Li₂Ge₄O₉ in #29 by HSE → energy of formation -1.83 eV/atom
Mn₃Pd₇ in #12, FM state by r²SCAN (remark: doubtful: it includes the strain energy of another functional's geometry) → energy of formation -0.40 eV/atom
GdCuO₂ in #166 by GGA-PBEsol → energy of formation -2.38 eV/atom
BaLa2SnO6 in P4/mmm by r²SCAN → energy of formation -2.18 eV/atom
K2TiBr6 in I4/m by LAK → energy of formation -1.83 eV/atom; vs measured: K2TiBr6 (phase not stated): formation enthalpy -1.719 eV/atom
Be₃CdS₄ in #215 by HSE → energy of formation -0.95 eV/atom
Pd₂B in #140 by DFT-LDA (remark: doubtful: it includes the strain energy of another functional's geometry) → energy of formation -0.12 eV/atom
C₂₆H₂₆Br₂N₂Se₃ in #2 by r2SCAN+D3(BJ) (remark: doubtful: it includes the strain energy of another functional's geometry) → energy of formation -0.02 eV/atom
Sr₂Ir₂GeSi in #99 by GGA-PBEsol → energy of formation -0.69 eV/atom
Sc₅PdGe₄ in #123 by PET-OMAD-S (machine-learned potential) → energy of formation -0.74 eV/atom
MgZn₃S₂Se₂ in #35 by PBEsol+D3 (remark: doubtful: it includes the strain energy of another functional's geometry) → energy of formation -0.89 eV/atom
Ta3Pt2 in I4/mmm by TM → energy of formation -0.46 eV/atom
Sr₃Ga₂Se₆ in #139 by HSE (remark: doubtful: it includes the strain energy of another functional's geometry) → energy of formation -1.36 eV/atom
Ca4RhGa3 in Pmm2 by r2SCAN-L (remark: doubtful: it includes the strain energy of another functional's geometry) → energy of formation -0.53 eV/atom
Y₂AlBN₄ in #187 by DFT-LDA (remark: doubtful: it includes the strain energy of another functional's geometry) → energy of formation -0.68 eV/atom
NbCo6Al5 in Cmmm by HSE (remark: doubtful) → energy of formation -0.45 eV/atom
NbHf₂Se₂Te₄ in #156 by PET-OMat-S (machine-learned potential) (remark: doubtful: it includes the strain energy of another functional's geometry) → energy of formation -0.68 eV/atom
CaAgZnSi₂ in #5 by HSE (remark: doubtful: it includes the strain energy of another functional's geometry) → energy of formation -0.30 eV/atom
NbWS₄ in #10 by RPA@r2SCAN → energy of formation -0.92 eV/atom
RePt₂SSe₅ in #156 by HSE (remark: doubtful: it includes the strain energy of another functional's geometry) → energy of formation -0.30 eV/atom
Zr₂Se₃ in #148 by SCAN (remark: doubtful: it includes the strain energy of another functional's geometry) → energy of formation -1.53 eV/atom
SrCoF₄ in #63 by r²SCAN → energy of formation -3.14 eV/atom
Nb2Fe3 in I4/mmm by r²SCAN → energy of formation 0.04 eV/atom
HfZr₂Se₆ in #164 by DFT-LDA (remark: doubtful: it relaxed to a cell whose proportions differ from the given one's by over 8%) → energy of formation -1.04 eV/atom